A substitutional Pb impurity at the Mg site in MgC₂ (P4₂/mnm, no. 136) (1/16 substitution) was studied in PET-MAD-S 1.6 (machine-learned potential), where its substitution energy equals 3.71 eV.

Within DFT-HSE06, a substitutional P impurity at the Se site in ordered InTe₀.₅Se₀.₅ (R3̄m, no. 166) (1/7 substitution) (remark: doubtful: it includes the strain energy of another functional's geometry) is found to have a substitution energy of 0.64 eV.

Within DFT-HSE06, a substitutional In impurity at the Hf site in HfV₂O₇ (Pa3̄, no. 205) (1/4 substitution) is found to have a substitution energy of 9.28 eV.

Within N12, a substitutional Pt impurity at the Pd site (next to 4 Nb and 8 Pd) in ScNbPd₆ (P4/mmm, no. 123) (1/24 substitution) is found to have a substitution energy of -0.42 eV.

A substitutional Pb impurity at the Ga site (2-fold site) in SrNi₂Ga₉ (P6/mmm, no. 191) (1/18 substitution) was studied in DFT-PBEsol (remark: doubtful: the cell's symmetry or starting geometry may have kept it from a lower structure), where its substitution energy equals 1.62 eV.

Within DFT (LDA), a substitutional Sb impurity at the Pb site (site 3 of 4) in Pb₄SnSe₂Te₃ (Fmm2, no. 42) (1/12 substitution) (remark: doubtful) is found to have a substitution energy of 1.28 eV.

A substitutional Br impurity at the O site in rutile VO₂ (P4₂/mnm, no. 136) (1/16 substitution) was studied in DFT (LDA) (remark: doubtful: it includes the strain energy of another functional's geometry), where its substitution energy equals 5.28 eV.

Within vdW-DF2, a substitutional Sb impurity at the Sn site (12-fold site) in ZrTi₆Sn₄ (C2/m, no. 12) (1/12 substitution) (remark: doubtful: it includes the strain energy of another functional's geometry) is found to have a substitution energy of -0.27 eV.

Within MACE-MPA-0+D3(BJ) (machine-learned potential), Hg substituting for Ag (site 1 of 3) in CsAg3F6 (P1) (1 in 9) is found to have a substitution energy of -0.77 eV.

Zn substituting for Cd in chalcopyrite CdGeAs2 (I-42d) (1 in 10) was studied in DFT-HSE06, where its substitution energy equals -0.21 eV.

A substitutional O impurity at the N site (next to 3 Mg, 2 Ta and 1 Ti) in Mg₄Ta₃TiN₈ (R3̄m, no. 166) (1/16 substitution) was studied in r2SCAN+D3(BJ), where its substitution energy equals -1.96 eV.

Within PET-MAD-S 1.6+D3(BJ) (machine-learned potential), a substitutional Ga impurity at the In site (site 1 of 6) in In₆AlP₆As (R3m, no. 160) (1/18 substitution) is found to have a substitution energy of -0.20 eV.

A substitutional Mo impurity at the Ti site in TiIr₄Zn₂Ga (P4/mmm, no. 123) (1/4 substitution) was studied in DFT-PBEsol, where its substitution energy equals 2.53 eV.

Within DFT-HSE06, a substitutional P impurity at the O site in SrZnO₂ (P3₁21, no. 152) (1/18 substitution) is found to have a substitution energy of 4.88 eV.

Within rSCAN, a substitutional Sn impurity at the Lu site in LuVO₄ (C2/c, no. 15) (1/4 substitution) (remark: doubtful: it includes the strain energy of another functional's geometry) is found to have a substitution energy of 7.12 eV.

In substituting for Zn (site 1 of 2) in β-ZnP2 (P21/c) (1 in 8) was studied in DFT-r2SCAN, where its substitution energy equals 1.31 eV.

A substitutional K impurity at the Ba site in Ba₂NdCu₂NbO₈ (P4/mmm, no. 123) (1/4 substitution) was studied in DFT-PBEsol (remark: doubtful), where its substitution energy equals 3.08 eV.

A substitutional Te impurity at the W site in WAlO₄ (Cmmm, no. 65) (1/4 substitution) was studied in PET-OMAD-S (machine-learned potential), where its substitution energy equals 4.66 eV.

Within MACE-MPA-0 (machine-learned potential), a substitutional Cd impurity at the Cu site in Ag₂CuTaTe₄ (P4̄2m, no. 111) (1/4 substitution) is found to have a substitution energy of 0.01 eV.

Within DFT (LDA), a substitutional vanadium impurity at the Zr site (site 1 of 2) in ordered ZrIn₀.₅Al₀.₅ (I4̄m2, no. 119) (1/18 substitution) (remark: doubtful: it includes the strain energy of another functional's geometry) is found to have a substitution energy of 1.30 eV.

A substitutional Cu impurity at the Fe site (next to 3 Fe and 5 Si) in Fe₂Si (P3̄m1, no. 164) (1/24 substitution) was studied in DFT-HSE06 (remark: doubtful: it includes the strain energy of another functional's geometry), where its substitution energy equals -0.26 eV.

Within PET-OMat-S (machine-learned potential), a substitutional Zn impurity at the Si site in Pd₅SnSi (P4/mmm, no. 123) (1/4 substitution) is found to have a substitution energy of 1.51 eV.

A substitutional I impurity at the S site (next to 3 Mo) in NbMo₃S₄Se₄ (Pmm2, no. 25) (1/16 substitution) was studied in vdW-DF2 (remark: doubtful: it includes the strain energy of another functional's geometry), where its substitution energy equals 1.29 eV.

Within DFT-PBEsol, a substitutional vanadium impurity at the Ge site in Hf₃Ge₂ (P4/mbm, no. 127) (1/12 substitution) is found to have a substitution energy of 2.73 eV.